Simulation summary

pyrite-type RuS2 (Pa-3) was studied in DFT-r2SCAN, where its mean Bader charge (Ru) equals 0.67 e and its mean Bader charge (S) equals -0.33 e.
the titanium nickel germanide Ti5Ni2Ge (I4/mcm) was studied in DFT-r2SCAN, where its unscreened plasma energy of free electrons equals 2.17 eV, its least unscreened plasma energy over polarisations equals 1.82 eV, its lowest plasmon equals 16.84 eV, its sunlight absorbed by an opaque piece equals 42 %, its daylight through a 10 nm film equals 24 % and its width of hyperbolic range equals 0.00 eV.